Calculations on an unsupported 10-cation-layer Hf0.5Zr0.5O2 (101) slab cleaved from the tetragonal P42/nmc phase (indices based on a 3.6 × 3.6 × 5.2 Å unit cell, layered Hf/Zr ordering, bare surfaces) with r2SCAN+rVV10 (remark: not checked against measurements; the k-mesh can miss a band edge) yield an average bulk-based EA of the two surfaces of 2.77 eV. With HSE06 on r2SCAN+rVV10 geometries, we obtain for an m-HfO2 (110) slab in vacuum (P21/c, 3 cation layers) (before adsorption) (remark: not checked against measurements; it may have no barrier to the lower form; only metastable; the k-mesh can miss a band edge) an E_vac − E_CBM(bulk) at the surface with the higher vacuum level of 1.14 eV and an E_vac − E_CBM(bulk) at the face with the lower vacuum level of 1.02 eV. Calculations on an m-ZrO2 (010) slab in vacuum (P21/c, 12 cation layers) (before adsorption) with r2SCAN+rVV10 (remark: not checked against measurements; the k-mesh can miss a band edge) yield an average bulk-based EA of the two surfaces of 3.91 eV.